Calculated properties

Within LDA, the neutral Cl_Tl defect in rhombohedral ClO3Tl [R3m] (35-atom cell, from the pure elements) (remark: doubtful: it includes the strain energy of another functional's geometry) is found to have an E_form of 3.75 eV.
A neutral Nb vacancy (site 1 of 3) in Nb3WV2C6 [Pm] (24-atom cell, from the pure elements) was studied in PBEsol, where its E_form equals 4.71 eV.
The neutral V_Ca defect in tetragonal Ca2Pt4Sn3Zn [P-4m2] (30-atom cell, from the pure elements) was studied in PET-OMat-S (machine-learned potential) (remark: doubtful: it relaxed to a cell whose proportions differ from the given one's by over 8%), where its E_form equals 2.78 eV.
Within r2SCAN+SOC, the neutral V_Cu defect (site 3 of 3) in orthorhombic AgCu7 [Cmmm] (32-atom cell, Cu-rich) (remark: doubtful: it includes the strain energy of another functional's geometry) is found to have an E_form of 0.96 eV.
Within PET-OMat-S (machine-learned potential), the neutral V_Ge defect (site 2 of 2) in monoclinic Ge4HfO8Sn [P2/m] (42-atom cell, from the pure elements) is found to have an E_form of 1.61 eV.
Within HSE06, the neutral V_Zn defect in tetragonal Sc2YZn [P4/mmm] (32-atom cell, from the pure elements) (remark: doubtful: it includes the strain energy of another functional's geometry) is found to have an E_form of 1.80 eV.
The neutral O_i defect in orthorhombic B4HfNb2 [Immm] (35-atom cell, from the pure elements) was studied in r2SCAN+D3(BJ)-ATM, where its E_form equals 0.01 eV.
A neutral Ni-on-Rh antisite in NiRh2Al3 [P-3m1] (36-atom cell, from the pure elements) was studied in SevenNet-0 (machine-learned potential), where its E_form equals 0.97 eV.
Within r²SCAN, the neutral Pd_Te defect in tetragonal Pd6TaTe [P4/mmm] (32-atom cell, from the pure elements) is found to have an E_form of 0.16 eV.
Within r2SCAN+D3(BJ)-ATM, the neutral Al_Hf defect in hexagonal AlCu2Hf [P6_3/mmc] (32-atom cell, from the pure elements) is found to have an E_form of 1.42 eV.
Within BEEF-vdW, the neutral Vac_V defect (site 2 of 2) in orthorhombic MoNbTe8V2 [Pmm2] (24-atom cell, from the pure elements) (remark: doubtful: it includes the strain energy of another functional's geometry) is found to have an E_form of 2.05 eV.
Within LDA, the neutral V_Se defect in orthorhombic NaHSe (sodium hydroselenide) [Ama2] (24-atom cell, from the pure elements) (remark: doubtful: it includes the strain energy of another functional's geometry) is found to have an E_form of 2.11 eV.
The neutral V_In defect in tetragonal AgIn2MnSe4 [I-42m] (32-atom cell, from the pure elements) was studied in PBEsol, where its E_form equals -0.09 eV.
The neutral Ni_Zn defect (14-fold site) in tetragonal NiPdZn5 [P4/mmm] (28-atom cell, from the pure elements) was studied in MACE-MPA-0 (machine-learned potential) (remark: doubtful: it relaxed to a cell whose proportions differ from the given one's by over 8%), where its E_form equals -0.25 eV.
Within r2SCAN+D3(BJ), the neutral Ag_Al defect (next to 6 Al and 6 Cu) in rhombohedral Ag2Al2Cu3 [R3m] (28-atom cell, from the pure elements) is found to have an E_form of 0.39 eV.
A neutral Nb vacancy in TiNbSi4 [C2/m] (36-atom cell, from the pure elements) was studied in WC (remark: doubtful: it includes the strain energy of another functional's geometry), where its E_form equals 1.83 eV.